{"formula": "Sb_Si at a Si dangling bond with two Si and one O back-bonds near the Si(001)/Al2O3 interface", "case": "0.6 Å from the bottom Al2O3/Si(001) interface (interface 2), on the Si side", "xc": "r2SCAN", "remark": "one site in one model; not checked against measurements", "passivation reaction energy (negative if exothermic) exchanging atoms with rhombohedral Sb and Si (Fermi level at mid-gap of Si) [eV]": -0.69}